First-principles data

| Crystal | Space group | Functional | Remark | c44 [GPa] | Voigt-Reuss-Hill Poisson ratio ν_VRH | Aggregate compressional wave velocity V_P [km/s] | Transverse elastic wave velocity in the polycrystal [km/s] | θ_D from the mean sound velocity [K] |
|---|---|---|---|---|---|---|---|---|
| O3TiV | Pm-3m | PET-OMat-S (machine-learned potential) | not the ground state | 64.00 | 0.387 | 7.701 | 3.302 | 498.7 |